Calculated properties

Formula  Symmetry  Case  Functional  Remark  Result
interstitial Mn in amorphous Si₂N₂O  -  q = +2, E_F = E_g/2 above the VBM, average of the lowest-energy sites of all cells  DFT (r2SCAN)  not checked against measurements; a learned potential made the glass; the guest binds to a flaw of the glass in some cells  insertion energy relative to bulk Mn 1.68 eV; solution energy with a gas-phase Mn atom as reference -1.54 eV
aluminum nitride  -  Ge dopant on an Al site next to a S dopant on a N site (Ge_Al–S_N), charge +1, spin 1/2, about Cs symmetry, nucleus: Ge with 3 N at 1.90 to 1.91 Å and 1 S at 2.34 Å, part of the defect and with the most spin  DD-PBE0 on HSE06 geometries  this charge is never the stable one; the isotropic part lacks core polarization  ⁷³Ge Fermi contact hyperfine interaction -309 MHz; ⁷³Ge anisotropic hf coupling A_aniso (A∥ = A_iso + 2A_aniso) -17.4 MHz
the reaction Mo((CH3)3CN)2(N(CH3)2)* → Mo((CH3)3CN)(N(CH3)2)* + (CH3)3CN* on Mo/Si-terminated tetragonal MoSi2(110)  -  -  harmonic transition-state theory on RPBE//rev-vdW-DF2  the saddle has no imaginary mode on a rigid slab  log10 of the forward rate constant in s⁻¹ at 200 °C 1.0; log10 of the forward rate constant in s⁻¹ at 300 °C 3.0; log10 of the forward rate constant in s⁻¹ at 400 °C 4.5; base-10 logarithm of the per-site reverse rate constant in s⁻¹ at 300 °C and unit coverages -4.7
Ti(N(CH3)2)2Cl2 adsorbed on Al-terminated γ-TiAl(110) precovered with 7.3 CH3 per nm²  -  slab cell with a surface area of 1.37 nm²  RPBE//rev-vdW-DF2  the same calculation in rev-vdW-DF2 missed its lab check on clean surfaces; the surface itself rearranges; the layer rearranges into a lower form than its reference; an adsorbed state may be short-lived; it binds differently on the clean surface  ΔΔE_ads vs. clean surface (positive = weaker binding) 0.91 eV
single Hf atom adsorbed at a close-packed step of Pt(100)  -  -  transition-state theory on RPBE with r2SCAN+rVV10's prefactor  the same calculation in r2SCAN+rVV10 missed its lab check on barriers; the adatom is metastable, as it's lower once it enters or rearranges the surface  k_hop,down per path (T = 25 °C) 1.7e-18 s⁻¹; k_hop,down per path (T = 100 °C) 1.9e-12 s⁻¹; k_hop,down per path (T = 250 °C) 1.5e-05 s⁻¹; k_hop,down per path (T = 400 °C) 0.10 s⁻¹
orthorhombic disilicon dinitride oxide  Cmc2₁, orthorhombic  Al dopant on a Si site next to a N antisite on the O site (Al_Si–N_O), global-minimum configuration found for each charge state  DD-r2SCAN  the pair may not be bound; not checked against measurements  relaxation volume at charge -1, Fermi level at the top of the valence band 11.2 Å3; relaxation volume ΔV_rel of the -1 charge state, Fermi energy at the conduction band edge 1.1 Å3
the reaction MoCp2Cl2* → MoCpCl2* + (Cp)* on Mo(110) precovered with 9.1 NH per nm²  -  1.75 nm² cell  harmonic transition-state theory on r2SCAN+rVV10//rev-vdW-DF2  the same calculation in rev-vdW-DF2 missed its lab check on clean surfaces' barriers; the layer has a lower arrangement that the search missed; the layer rearranges into a higher form than its reference, and a lower one may exist; any barrier to entering the layer is left out; only an estimate, as no saddle converged; may be too fast, as any rise to the separated fragments isn't counted  log10 of the reactive sticking probability at 300 °C, assuming no blocking by the layer 0.0
trigonal Cu₂Al₃  P3̄m1, trigonal  C interstitial (Cᵢ), after kicking one copper atom out of its site  PBEsol + defect scattering theory  not checked against measurements; less reliable, as a host atom has left its site  average residual resistivity per at.% over crystal directions, dilute limit 36.2 μΩ cm per at.%
hydroxylated α-Al2O3(0001), with 15.3 bridging OH per nm²  -  reaction O-H* + (O)2Si(OEt)2* → (O)3Si(OEt)* + EtOH (later ligand exchange; following O-H* + Si(OEt)4 → O-Si(OEt)3* + EtOH and then O-H* + O-Si(OEt)3* → (O)2Si(OEt)2* + EtOH; the grafted Si is bonded to two O of the surface), 1.37 nm² cell  HSE06-D3(BJ)//r2SCAN+rVV10  r2SCAN+rVV10 missed its lab check on barriers  reaction barrier 1.22 eV; back-reaction barrier from the surface-bound products 0.70 eV
SiH₃N(CH₃)₂* dissociation to N(CH₃)₂* and SiH₃* on the Si-terminated NbSi₂(101̄2) surface at a precoverage of 16.9 Nb nm⁻²  -  slab cell with a surface area of 1.53 nm²  RPBE//rev-vdW-DF2  the surface itself rearranges; counts from the reactant's rearranged layer; the layer is metastable; only an estimate, as no saddle converged  saddle-point energy with respect to the gaseous reactant -1.66 eV
(101)-oriented alpha-cristobalite SiO₂ with 4.9 Q3 Si-OH surface sites per nm²  -  band of the O-H stretch of weakly hydrogen-bonded OH bonded to Si (the lower in wavenumber of 2 such; 2 modes per cell) at the reacting site before the step O-H* + SiMe3(OEt) → O-SiMe2(OEt)* + CH4, 1.6 nm² per periodic cell  DFT-PBEsol  such values missed their lab check in r2SCAN+rVV10  intensity-weighted band center in the harmonic approximation 3491 cm-1
tetragonal niobium trialuminide  I4/mmm, tetragonal  V_Nb–S complex, S at a site neighboring 8 Al  PBEsol on rescaled r2SCAN geometries  not checked against measurements  binding energy E_b between the vacancy and the S interstitial (zero-point vibrations omitted, positive if binding is favourable) 4.02 eV; trapping energy of interstitial sulfur at the vacancy (positive if trapping is favourable, including r2SCAN zero-point energy) 4.05 eV
magnesium oxide  -  B dopant on a Mg site next to a H interstitial (B_Mg–Hᵢ), spin-1/2 center with charge +1, near-Cs symmetry  DD-PBE0 on HSE06 geometries  this charge is never the stable one  total boron spin population 0.34 electrons; total hydrogen spin population 0.27 electrons; total magnesium spin population 0.03 electrons; total oxygen spin population 0.37 electrons
cubic iridium  Fm3̄m, cubic  cleavage along a (111) plane doped with Ti at Ir sites, Ti coverage 3.91 atoms nm⁻² or 1 per 4 primitive 1×1 cells, no net cell charge, cleavage through a 2.22 Å interlayer gap  PBEsol on rescaled r2SCAN geometries  not checked against measurements  change in the work of rigid separation from the pure host value, per titanium atom 0.50 eV; rigid-block cohesive strength estimated at the separation of maximum traction in r2SCAN 44.8 GPa; relative change in peak traction compared with the pure crystal, estimated at the r2SCAN peak opening 0.2 %
tetragonal ordered Mg₀.₅Zn₀.₅Se  P4̄m2, tetragonal  Ru interstitial (Ruᵢ), ordered alloy  r2SCAN+rVV10 with HSE06 band edges  a lower state may be missing; a charge may not be stable  lowest thermodynamically stable charge state -1 e
reaction Ru(cymene)(tmm)* → Ru(cyclo[C(CH(CH3)2)CHCHC(CH2)CHCH])(tmm)* + H* on Ru(0001) precovered with 1.9 tmm per nm²  -  1.59 nm² cell, cymene: p-cymene, tmm: trimethylenemethane  rev-vdW-DF2  this method missed its lab check on clean surfaces' barriers; the barrier may be too high, as the path starts above the reactants' lowest state; any barrier to entering the layer is left out  saddle-point energy with respect to the gaseous reactant -0.29 eV
OH⁻-induced splitting of Si(OH)F₂-OSiH₃ (SiO₂ model cluster) at its Si–O bond under aqueous conditions  -  no added explicit waters, c(etchant) = 1 mol dm⁻³, via an associative pathway  ωB97M-V/SMD//B3LYP-D4  this method missed its lab check; with so few waters the barrier may be far off  gas-phase ΔE_el part of the activation Gibbs energy at 25 °C 46.0 kJ/mol; contribution of implicit solvation to the free energy of activation at 25 °C 19.7 kJ/mol; ΔZPVE term in ΔG‡ (25 °C) -2.9 kJ/mol; thermal enthalpy term in the activation free energy at 25 °C -4.3 kJ/mol; entropic contribution (−TΔS‡) to the Gibbs free energy of activation at 25 °C 11.8 kJ/mol
a-InZnO (In:Zn = 1:5)  -  O atom (bonded to 4 Zn; 2.72 Å from the defect) at interstitial H (charge -1; as a hydroxyl; nearest metals Zn at 2.4 Å, Zn at 2.4 Å, Zn at 2.4 Å, Zn at 2.6 Å and Zn at 2.7 Å)  LAK on r2SCAN geometries  such values missed their lab check; a learned potential made the glass; metals trap two of the electrons, and in HSE06 such forms are almost never as stable as charge +1; includes a lasting rearrangement of the glass  ¹⁷O quadrupole coupling C_Q (eQV_zz/h) -2.06 MHz
ordered Hf₀.₅Zr₀.₅O₂  Pc, monoclinic  Mn dopant on a Hf site (Mn_Hf), polar orthorhombic phase, Hf and Zr in alternate (001) planes, charge 0, spin 3/2, about C1 symmetry, nucleus: O with 1 Mn at 2.05 Å, 2 Zr at 2.15 to 2.41 Å and 1 Hf at 2.29 Å, 2.05 Å from the atom with the most spin  DD-PBE0 on HSE06 geometries  -  ¹⁷O A_iso 1.01 MHz; electron–nuclear dipolar coupling constant T for ¹⁷O (A∥ = A_iso + 2T) 2.46 MHz; ¹⁷O quadrupole coupling constant -3.20 MHz; Voronoi spin population of the atom -0.018 electrons
Al on Hf's site near the interface of amorphous HfO2 on amorphous Al2O3  -  1.1 Å into the amorphous HfO2 from interface 2, at a site bonded to 6 O  HISS  one site in one model; includes a wider rearrangement of the stack; involves a charge at which the stack's own anions bond to each other; not converged with the cell's size; the same calculation in HSE06 missed its lab check  (+1/-1) charge transition level above the VBM of amorphous HfO₂ 1.62 eV
gallium nitride  -  Fe dopant on a Ga site next to a S dopant on a N site (Fe_Ga–S_N), charge 0, spin 2, about Cs symmetry, nucleus: Ga with 4 N at 1.95 to 1.96 Å, 4.76 Å from the atom with the most spin  hybrid DFT (HSE06)  the isotropic part lacks core polarization  ⁶⁹Ga isotropic hyperfine coupling 9.39 MHz; dipolar hyperfine coupling T(⁶⁹Ga) (A∥ = A_iso + 2T) 0.81 MHz
β-Si₃N₄(0001) surface with 6.0 NH₂/nm² and 6.0 NH/nm²  -  reaction N-H* + Al(iBu)3 → N-Al(iBu)2* + isobutane (first ligand exchange), A_cell = 1.50 nm²  r2SCAN+rVV10  charges from the smooth valence density  Bader charge on the reacting N atom in the transition state -1.87 e; Bader charge on the reacting H atom in the transition state 0.31 e; Bader charge on the reacting Al atom in the transition state 2.31 e; Bader charge on the reacting C atom in the transition state -0.52 e
antiferroelectric lead zirconate  -  S dopant on an O site (S_O), site 4f (2 Zr neighbours, ⟨d⟩ = 2.05 Å)  hybrid DFT (HSE06)  -  nearest-neighbor S-O distance (charge state +6) 1.54 Å; magnitude of the S displacement from its lattice site for defect charge +6 2.06 Å; nearest-neighbor S-Zr distance (charge state 0) 2.45 Å; magnitude of the S displacement from its lattice site for defect charge 0 0.05 Å; nearest-neighbor S-Zr distance (charge state -2) 2.48 Å; magnitude of the S displacement from its lattice site for defect charge -2 0.17 Å
Si₂H₆* dissociating to SiH₃SiH₂* + H* on Rh(111) at 2.5 Me-amd/nm²  -  1.57 nm² cell, Me-amd: N,N'-dimethylacetamidinate  rev-vdW-DF2  this method missed its lab check on clean surfaces' barriers; it may split as it lands; the saddle has no imaginary mode on a rigid slab; the saddle is mainly another motion than the bond's breaking; further bonds break past the saddle  activation energy (E_a) relative to the adsorbed reactant state 0.20 eV